{"formula": "slab model of the orthorhombic Pca21 HfO₂ (001) surface (free-standing, 6 cation layers)", "case": "polar axis: c, substitution: O → NH, number per face per cell: 1, cell area: 26 Å², face labels: by as-cut polarization", "xc": "r²SCAN on r²SCAN+rVV10 geometries", "remark": "not checked against measurements; the film left that phase as it relaxed, and what it became depends on the search; sensitive to the arrangement of H", "vacuum level difference between the polar faces (positive minus negative) [eV]": 0.00}
{"formula": "slab model of the orthorhombic Pca21 ZrO₂ (001) surface (free-standing, 6 cation layers)", "case": "polar axis ∥ c, biaxial strain ε = -3%, 1 × (OH⁻ on the +P face, H⁺ on the −P face) added per 25 Å² surface cell", "xc": "PBEsol on r²SCAN+rVV10 geometries", "remark": "not checked against measurements; sensitive to the arrangement of H", "vacuum level difference between the polar faces (positive minus negative) [eV]": -0.72}
{"formula": "slab model of the orthorhombic Pca21 Hf₀.₅Zr₀.₅O₂ (100) surface (free-standing, 6 cation layers)", "case": "polarization along c, alternating Hf and Zr planes, 2 O replaced by NH per 26 Å² cell on each surface", "xc": "LDA on r²SCAN+rVV10 geometries", "remark": "not checked against measurements; sensitive to the arrangement of H", "vacuum level difference between the polar faces (positive minus negative) [eV]": -0.15}